First-principles data

* CaMgSi (space group P-6m2): PBE density of states within about 0.2 eV of the Fermi level 0.487 states/eV per atom, mean Fermi velocity 5.823 10⁵ m/s